Calculated properties

According to HSE06, a complex of a beryllium atom occupying a boron lattice site and a carbon atom occupying a boron lattice site in c-boron nitride (lowest-energy configuration for each charge state) (remark: the pair may not be bound; a charge isn't stable at this strain; not checked against measurements) has a change in defect formation energy at -1.5% volumetric strain under hydrostatic deformation, charge state -2, Fermi level at the VBM of 248 meV, a ΔE_f at -2% biaxial strain in the (001) plane, lowest-energy defect orientation, q = -2, E_F = E_VBM of 159 meV and a ΔE_f at +2% biaxial strain in the (001) plane, lowest-energy defect orientation, q = -2, E_F = E_VBM of -989 meV. At the HSE06 level, a complex of a chlorine atom occupying a carbon lattice site and the fluorine interstitial in 4H-carborundum in P6_3mc (4H polytype, charge -1, spin 1/2, on the hexagonal site of C, about C1 symmetry, nucleus: C with 4 Si at 1.88 to 1.90 Å, 4.4 Å from the atom with the most spin) shows an isotropic ¹³C hyperfine coupling constant of 20.1 MHz, a b(¹³C) (where A∥ = a + 2b) of 1.72 MHz, a net spin within the atom's Voronoi cell of 0.017 electrons, a l = 0 projected spin population in the atom's PAW sphere of 0.003 electrons and a p-orbital spin population in the atom's PAW sphere of 0.009 electrons. According to binary-encounter-Bethe (BEB) theory on G0W0 levels//ωB97X-D3(BJ), gaseous IrCp(PMe3) (name: (cyclopentadienyl)(trimethylphosphine)iridium) (remark: not checked against measurements) has a Maxwell-averaged electron ionisation rate coefficient ⟨σv⟩ at T_e = 2 eV of 3.6e-15 m³/s, a Maxwell-averaged electron ionisation rate coefficient ⟨σv⟩ at T_e = 3 eV of 1.7e-14 m³/s, a Maxwell-averaged electron ionisation rate coefficient ⟨σv⟩ at T_e = 5 eV of 7.6e-14 m³/s and a Maxwell-averaged electron ionisation rate coefficient ⟨σv⟩ at T_e = 10 eV of 3.1e-13 m³/s. According to r2SCAN+rVV10, the Sb_3 cluster on a 1T-PtSe2 monolayer (most stable 3D or vertical isomer) has a shortest Sb-Sb distance in the cluster of 2.68 Å, a shortest distance to a surface Se atom of 2.60 Å, a Bader net charge on the supported cluster (positive = electron-deficient) of 0.39 e, a total Hirshfeld spin moment of the cluster of 0.3 μB and an adhesion energy relative to the free cluster frozen in its supported geometry (positive = bound) of 1.32 eV. According to binary-encounter-Bethe (BEB) theory on Hartree-Fock orbitals with an ωB97M-V threshold, gaseous SnMe3 (name: trimethyltin) (remark: this method missed its lab check) has a maximum of the total ionization cross section σ_ion(E) for electron collisions of 13.4 Å². At the r2SCAN on r2SCAN+rVV10 geometries level, a C atom (bonded to 3 H and Hf) of intact adsorbed Hf(MeCp)2Me(OMe) on amorphous SiO2 surface with F at an areal density of 4.1 atoms/nm² (adsorbed at a surface density of 0.69 × 10¹⁴ per cm²) (remark: one small patch, and a learned potential made the glass; the surface is metastable, as it has a lower form; partly dissociated, with a bond stretched by over 18%) shows a ground-state q_Bader(C) of -0.31 e, a Bader charge on C in the core-hole state, including the charge of the hole of -1.20 e and a Bader electron gain ΔN of the adsorbate in response to core ionization (overestimates the transferred charge) of 0.06. According to PBEsol on r2SCAN geometries, an extra Sn atom in amorphous HfO2 (charge +1, Fermi level at mid-gap, mean over cells' lowest sites) (remark: not checked against measurements; a learned potential made the glass; an electronic state is unsure; the glass settled further in some cells) has an E_sol vs. bulk Sn of 1.34 eV and a solution energy referenced to the isolated Sn atom of -2.23 eV. At the optB88-vdW//rev-vdW-DF2 level, the reaction Ir(MeCp)(cod)* + O* → Ir(cyclo[C(CH2)CHCHCHCH])(cod)* + OH* on Ir(111) precovered with 5.0 O per nm² (1.61 nm² cell, cod: 1,5-cyclooctadiene) (remark: the same calculation in rev-vdW-DF2 missed its lab check on clean surfaces' barriers) shows a barrier height from the separately adsorbed reactants of 1.46 eV. At the ωB97M-V/SMD//B3LYP-D4 level, the first Si-Ge hydrolysis transition state (SiGe cluster model SiH2(GeH3)-GeH3, aqueous) (4 further explicit waters, in pure water, direct path with no adduct; at this point: Si-O forms, Si-Ge breaks and H transfer) shows a Si–Ge(leaving group) Wiberg bond index of 0.09, a net atomic charge of the silicon centre from intrinsic atomic orbitals of 0.84 e, a leaving-germanium IAO charge of -0.40 e and a Wiberg bond index of the forming Si–O bond of 0.67. At the binary-encounter-Bethe (BEB) theory on G0W0 levels//ωB97X-D3(BJ) level, gaseous BMe2(NSi2H6) (name: (disilylamino)dimethylborane) (remark: not checked against measurements) shows an electron impact energy at maximum σ_ion of 68 eV. According to r2SCAN ΔSCF on HSE06 geometries, a Ga atom (bonded to 4 O at 1.83 to 1.90 Å; 2.4 Å from the defect's centre; 6.0 Å into the amorphous InGaZnO4 from the other interface) at an O vacancy with added H (charge +3; 6.3 Å into the amorphous InGaZnO4 from the interface) in a stack of bilayer of a-SiO2 on top of a-InGaZnO4 (remark: atoms' shifts narrowly missed their lab check; one small model of the interface; includes a wider rearrangement of the stack; an unsure alignment; atoms move off their sites; the passivant doesn't stay bonded at the defect) has a Ga 2p chemical shift relative to the same atom in the absence of the defect of 0.91 eV. According to r2SCAN+rVV10, a regular Al-O bond near the interface of Al2SiO5 on GaN(0001) (1.4 Å into the amorphous Al2SiO5 from interface 1, the Ga face, (0001), of GaN against Al2SiO5, total charge 0, reaction: among the atoms of Al-O + HF, a step that breaks O-H, O-Al, O-Al, Al-F, Al-O and Al-F and forms O-H, Al-O, Al-F and Al-O) (remark: one path at one site in one model; a more direct path may be much lower; an end point may not be fully relaxed; more than one step, with one saddle converged; not checked against measurements) has an activation energy of the forward reaction of 1.01 eV. At the r2SCAN+rVV10//rev-vdW-DF2 level, the reaction Ru(cymene)(chd)* → Ru(chd)* + cymene* on Ru(0001) precovered with 5.0 H per nm² (1.59 nm² cell, chd: 1,3-cyclohexadiene, cymene: p-cymene) (remark: the same calculation in rev-vdW-DF2 missed its lab check on clean surfaces' barriers; the search may have missed a lower arrangement of the layer; the clean surface's value is doubtful; DFT didn't follow the whole path) shows a transition-state destabilisation relative to the clean surface, both energies referenced to the gas (positive = less stable) of 0.13 eV. At the r²SCAN level, a complex of a silicon atom occupying a lanthanum lattice site and an oxygen-site vacancy in hexagonal lanthanum(III) oxide (q = +2, 6-fold coordinated O site, C1 symmetry (nearly Cs)) shows an average Si–O bond length over 4 bonds to the defect Si of 1.659 Å and a total spin magnetic moment of 1 μB. According to PBEsol with a finer k-mesh on r2SCAN+rVV10 geometries, a wurtzite Al0.75Y0.25N(0001) capacitor with short-circuited Ni(111) electrodes (8 cation layers thick, ordered alloy with minority cations in zigzag chains, fcc Ni strained to match the film, abrupt interfaces, single domain) (remark: the same calculation in HSE06 missed its lab check) has an electron Schottky barrier height with polarization pointing away from the interface of 1.11 eV, an n-type Schottky barrier with polarisation pointing towards the interface of 1.49 eV, a hole SBH at the interface on the tail side of the polarization vector of 1.60 eV and a hole barrier Φ_h at the interface with positive bound polarization charge of 1.22 eV. At the RPBE at r2SCAN's lattice level, the hydrogen interstitial in zircon (ZrSiO4) (charge +1, C1 symmetry, local vibrational mode: the 3rd highest of 4, a bend or wag of H across its bond to O, in a phonon gap) (remark: its lab check passed, but had no case like this) shows a harmonic vibrational wavenumber of 831 cm^-1. According to r2SCAN+rVV10 on rev-vdW-DF2 geometries, an ordered monolayer of the thiol C11H24OS (R-SH → RS* + ½ H2, R = 11-hydroxyundecyl) on bare Pt(111) (4.28 molecules per nm², 2 per cell) (remark: this kind of calculation missed its lab check; such changes were mostly too negative) has a work function shift relative to the uncoated surface of -2.22 eV. According to r2SCAN+rVV10//rev-vdW-DF2, the surface reaction MoCl5(ads) + SiI3(ads) → MoCl4(ads) + SiClI3(ads) on Si-terminated Mo5Si3(110) (remark: this method puts whole depositions too far uphill; a bond is so stretched that an adsorbate may be little more than its pieces) has a ΔE_rxn (species adsorbed separately) of -0.93 eV. According to r²SCAN, an O atom (bonded to 2 In and 1 Ga; 3.75 Å from the defect) at an O vacancy with one H 3.3 Å away (charge -1; as H on metal; the missing O was bonded to 2 In and 2 Zn; the metals nearest to the vacant site are In at 1.6 Å, Zn at 1.8 Å, Zn at 2.0 Å, Zn at 2.3 Å and Zn at 3.6 Å) in amorphous phase of In-Ga-Zn-O with 5:1:6 cation stoichiometry (remark: not checked against measurements; a learned potential made the glass; it may ionize in a larger cell; metals trap two of the electrons, and in HSE06 such forms are almost never as stable as charge +1; without the cell's charged background, about 0.2 eV higher per unit of positive charge; with the core hole its sign may differ) has a ΔE_B(O 1s, initial state) with respect to the pristine-film O average of 0.10 eV and an initial-state contribution to the O 1s binding energy shift, referenced to the same atom with no defect present of 0.04 eV. At the r2SCAN ΔSCF on r2SCAN+rVV10 geometries level, a C atom (bonded to 3 H and N; one of 4 alike) of intact adsorbed Hf(NEtMe)4 on amorphous Al2O3 with a surface OH density of 7.2 nm⁻² (adsorbed at a surface density of 0.45 × 10¹⁴ per cm²) (remark: its lab check passed, but had no case like this; one small patch, and a learned potential made the glass; the surface is metastable, as it has a lower form; at best metastable, as a reacted form is lower) shows an E_B(C 1s) (adsorbate-free surface E_vac = 0, calibrated to one experimental line) of 290.58 eV. According to HSE06, Hf on Si's site next to Mg on Si's site in beta-Si3N4 in P63/m (charge -1, spin 1/2, about Cs symmetry, nucleus: N with 3 Si at 1.72 to 1.74 Å, 2.73 Å from the atom with the most spin, mean of 2 alike) has an isotropic part of the nitrogen-14 hyperfine tensor of 1.78 MHz, a ¹⁴N anisotropic hyperfine constant b (A∥ = a + 2b) of 1.29 MHz, a ¹⁴N nuclear quadrupole coupling constant of -2.30 MHz, a quadrupolar asymmetry parameter η_Q of 0.13, a net spin within the atom's Voronoi cell of 0.018 electrons and a l = 0 projected spin population in the atom's PAW sphere of 0.001 electrons. According to HSE06, a complex of an yttrium atom occupying a hafnium lattice site and the copper interstitial in monoclinic hafnium dioxide (charge -1, spin 1/2, about C1 symmetry, nucleus: Y with 7 O at 2.17 to 2.33 Å, part of the defect, 3.39 Å from the atom with the most spin) (remark: hardly checked against measurements for such a metal; this charge is never the stable one; the isotropic part lacks core polarization) has a ⁸⁹Y isotropic hyperfine coupling constant of -0.05 MHz and a ⁸⁹Y uniaxial hyperfine constant (A∥ − a_iso)/2 of -0.06 MHz. According to HSE06, Ag on Ga's site in β-Ga2O3 in C2/m (charge -1, spin 1/2, on the Ga site with 6 O at a mean 2.00 Å, about C1 symmetry) has a sum of Ag atomic spin populations of 0.56 electrons, a sum of Ga atomic spin populations of 0.00 electrons and a sum of O atomic spin populations of 0.44 electrons. At the HISS level, V_O close to the interface in SiO2/Si(001) model 3 (5.7 Å into the amorphous SiO2 from interface 1, total charge 0, reaction: Si-Si + H2O → Si-OH + H-Si) (remark: one path at one site in one model; not checked against measurements) shows an E_IS relative to neutral site + H2O(g) of -0.23 eV, an energy of the transition state with respect to the neutral site plus free H2O of 0.89 eV and a final-state energy on the reaction path, measured from the unreacted neutral site and isolated H2O of -2.50 eV.